Simulation summary

## AlVTe2O8 (No. 14)
r²SCAN+rVV10 results
Te 5p orbital occupancy per atom: 1.8
band center ε_5p − E_VBM of occupied Te states: -4.25 eV
O 2p orbital occupancy per atom: 4.9
band center ε_2p − E_VBM of occupied O states: -2.68 eV

## AlTaO4 (C2/m)
r2SCAN results
conduction-band effective mass: 1.40 m0

## RbTaWO6 (No. 46)
r2SCAN results
energy above the hull (EAH): 0.0 meV per atom
atomisation energy per atom: 6.45 eV atom⁻¹
mass density: 6.45 g cm⁻³
formation energy per atom including spin-orbit coupling: -2.697 eV atom⁻¹

## Sr3CaZn8 (R3m)
r2SCAN results
formation energy: -0.18 eV atom⁻¹